Computed values

Calculations on cubic hafnium(IV) oxide in Fm-3m with DFT-PBEsol yield a relative energy vs. the P21/c polymorph of 62.38 meV atom⁻¹.